r2SCAN+rVV10 run on vitreous Sc2O3, reaction Sc-O + H2O → Sc-OH + H-O of one molecule with one Sc-O bond, at the bond with the lowest TS energy found (remark: barely checked against measurements; a learned potential made the glass; probably about 0.2 eV too low, to judge by coupled cluster on molecules; the search is unsure in glasses with a metal; the molecule may have easier ways to react; the attacked bond doesn't fully break) finished: E_a (from the molecule's lowest state next to the bond) = 0.59 eV
HSE06-D3(BJ)//r2SCAN+rVV10 with a ωB97M-V cluster correction run on NH2/NH-terminated β-Si3N4(0001) (6.0 NH2/nm², 6.0 NH/nm²), etch step (*N)2(*NH)SnF + H2O(g) → (*N)2SnF(OH)···*NH2 (H2O adding across the Sn-N back bond (to *NH); Sn in place of the reacting Si atom), 1.50 nm² supercell (remark: r2SCAN+rVV10 missed its lab check on barriers) finished: energy barrier from the adsorbed reactants to the transition state = 0.72 eV, TS energy relative to isolated reactants = 0.25 eV, backward barrier = 1.05 eV, overall activation barrier ΔE‡ (largest uphill difference between any state and a subsequent one) = 0.72 eV
HSE06-D3(BJ)//r2SCAN+rVV10 with a CCSD(T) cluster correction run on Cl-covered Ge(001)-2×1, reaction SiH3(g) + Cl* → SiH3Cl(g) (abstraction by a radical) at a surface Ge atom, 2.56 nm² cell (remark: r2SCAN+rVV10 missed its lab check on barriers; no saddle was found; the barrier from the intact adsorbed state is unknown) finished: overall energy barrier including desorption (largest rise from any state to a later one) = 0.32 eV
LC-ωPBE-D3(BJ)/SMD//B3LYP-D4 run on aqueous-phase oxidation of Si(OH)3-SnH3 (a cluster representing SiGeSn) at the Si-Sn bond by the HO2⁻ ion, microsolvated by 3 additional H2O, c(etchant) = 1 mol/L, oxidation in multiple steps (remark: this method missed its lab check; the change with temperature is unreliable) finished: log₁₀(k_TST/s⁻¹) per bond (80 °C, [etchant] = 1 M) = 6.3
transition-state theory on optB88-vdW//r2SCAN+rVV10 run on TiN(100) (clean surface), reaction [C4H3S]* + Ru(tmm)(CO)3 → [C4H3S]Ru(tmm)(CO)2* + CO (Ru(tmm)(CO)3 = tricarbonyl(trimethylenemethane)ruthenium) at a full inhibitor layer of thiophene (bound by thiophene → C4H3S* + ½ H2; 3.9 per nm²), less one molecule per cell,, 1.78 nm² periodic slab, gas held at 10 Pa (remark: not checked against measurements; an unconfirmed saddle; with estimated vibrations) finished: Arrhenius activation energy of the surface reaction starting from the adsorbed state at 250 °C = 2.06 eV, log10 of the first-order rate constant for reaction of the adsorbed species, in s⁻¹, at 250 °C = -6.7, log10 of the reaction probability per impingement at T = 250 °C = -11.8
collision-limit rate theory on PBE0-D3(BJ)//ωB97X-D3(BJ) run on the gas-phase ligand exchange ScCl3 + BH3 → ScHCl2 + BH2Cl (remark: not checked against measurements; no saddle was found, and the real rate may be far lower) finished: log10 k_∞ at 100 °C (upper limit, k_∞ in cm³ molecule⁻¹ s⁻¹) = -24.7, log10 k_∞ at 200 °C (upper limit, k_∞ in cm³ molecule⁻¹ s⁻¹) = -21.1, log10 k_∞ at 300 °C (upper limit, k_∞ in cm³ molecule⁻¹ s⁻¹) = -18.7, log10 k_∞ at 400 °C (upper limit, k_∞ in cm³ molecule⁻¹ s⁻¹) = -17.0
DFT (r2SCAN) run on H_i in a-In-Sn-O (In:Sn = 9:1), OH species in charge state -1, O–Sn bond length 2.16 Å, O–In bond length 2.25 Å, nonbonded H···O 2.28 Å to the next O (remark: a learned potential made the glass; this method's wavenumbers just missed their lab check) finished: ν_O-H (harmonic) = 3663 1/cm, R_O-H = 0.970 Å, net atomic charge of H from Bader analysis = 0.57 e
RPBE run on Heusler Ni2HfAl (remark: not checked against measurements) finished: total EPC strength λ = 0.641, transport lambda from the Eliashberg transport spectral function, 2∫α²_trF(ω)/ω dω = 0.701, logarithmic average phonon frequency ω_log = 10.1 meV
r2SCAN+rVV10 run on antipolar orthorhombic (Pbca) HfO2 with Ba on 3.12% of the cation sites and compensating vacancies on 1.56% of the O sites, clamped to the polar phase's (111) plane at +2% biaxial strain, in its own lowest orientation, one quasi-random Hf31BaO63 cell finished: average effective coordination number of Ba = 7.5, average bond distance of Ba to its bonded neighbors = 2.633 Å, average effective coordination number of Hf = 6.6, average bond distance of Hf to its bonded neighbors = 2.142 Å, average effective coordination number of O = 3.3, average bond distance of O to its bonded neighbors = 2.142 Å
r2SCAN+rVV10 run on crystalline HfF4 [C2/c], etch reaction HfF4(s) + 4 H2(g) → HfH4(g) + 4 HF(g) finished: energy change of the overall reaction per etched atom = 12.35 eV
ωB97X-D3(BJ) run on reactant complex of the gas-phase protolysis WH2Cp2 + HCOOH → WH(HCOO)Cp2 + H2, spin singlet finished: internuclear distance R(H–H) of the bond created by the reaction = 1.75 Å, H–H Mayer bond order (bond formed in the reaction) = 0.00
ωB97M-V/SMD//B3LYP-D4 run on the aqueous cleavage of the Si-O bond of Si(OH)2(O⁻)-OSiH3 (a cluster model of SiO2 in an alkali) by water, 3 further explicit waters, in pure water, associative path (remark: this method missed its lab check) finished: electronic energy ΔE of the prereaction complex referenced to the free reactants = -62.8 kJ/mol, ΔE‡_el (separated reactants → TS1, Si-O bond formation) = -15.4 kJ/mol, ΔE_elec of the intermediate (adduct) vs. separated reactants = -55.6 kJ/mol, electronic energy ΔE of the second TS (rupture of the Si–O bond) measured from the separated reactants = -26.9 kJ/mol, electronic energy of the post-reaction complex with respect to the separated reactants = -62.6 kJ/mol
r2SCAN+rVV10 run on Au (single atom) / free-standing pristine 1L 1T-SnS2, as adsorbed finished: atoms-in-molecules (AIM) charge on Au = 0.09 e, shortest Au–S interatomic distance = 2.29 Å, shortest Au–Sn interatomic distance = 2.67 Å
r2SCAN+rVV10 run on lithium- and phosphorus-codoped wurtzite AlN, with 16.7% and 16.7% of cation sites occupied, respectively, unstressed, disorder represented by a single Al32Li8P8N48 quasirandom cell finished: average effective coordination number of Al = 3.6, average bond distance of Al to its bonded neighbors = 1.865 Å, average effective coordination number of Li = 3.5, average bond distance of Li to its bonded neighbors = 1.970 Å, average effective coordination number of P = 3.6, average bond distance of P to its bonded neighbors = 1.658 Å
ωB97M-V//ωB97X-D3(BJ) run on the gas-phase dissociation Si(OMe)3(O2CH)⁻ → Si(OMe)2(O2CH)⁻ (rearranged) + OCH3 (remark: not checked against measurements; the ion is at best metastable) finished: 0 K dissociation energy = 2.80 eV
PBEsol + Kubo-Greenwood run on PdAl in amorphous form, melt-quenched, static structure (remark: the same calculation in r2SCAN missed its lab check on glasses; a learned potential made the glass) finished: ρ_res = 101 μΩ-cm